Crystal	Space group	System	Theory	CBM depth below vacuum [eV]	measured
SiO2	I-4	(110) slab, 6.3 Å film	optB88-vdW	4.83	SiO2 (phase not stated): electron affinity = 0.9 eV
WSSe	P-3m1	nanosheet, 4 layers	r2SCAN+rVV10	5.01	-
Na2PdC2	P-3m1	(11-20) surface, 8.9 Å film	HSE06@PBE	2.99	-
As2Se3	-	sheet	HSEsol	3.58	-
HfTiO4	P21/m	(010) surface, 7.7 Å film	DFT-PBE	3.51	-
InGaSbBi	R3m	(11-20) slab, 9.1 Å film	DFT-PBEsol	3.94	-
IrSbTe	Pca21	(100) slab, 12.8 Å film	DFT-PBEsol	4.65	-
Ga3AlAs3Sb	P3m1	(11-20) slab, 4.1 Å film	DFT-PBE	3.71	-
ZrTiO4	I41/a	(001) slab, 10.4 Å film	DFT (LDA)	4.37	-
orthorhombic CsPbBr3	Pnma	(010) surface, 4.5 Å film	DFT-PBEsol	2.59	-
CdZn3S4	-	film, in (11-20) orientation,, about 8 Å thick (on the ordered crystal's own axes), with Se for the outermost S	HSE06@PBE	3.63	-
Sn3GeS8	P2/m	nanosheet, 1 layer	PBE0@PBE	4.84	-
ZrSSe	-	neutral V(Se) in a sheet, 36-atom cell	HSEsol	4.92	-
beta-PtI2	-	(001) slab, 13.6 Å film	DFT-PBEsol	5.18	-
Ge3Si	R3m	(11-20) slab, 9.8 Å film, hydrogen-capped	PBE+D3	3.23	-
orthorhombic BaI2	-	(010) slab, 10.9 Å film	HSE06@PBE	2.24	-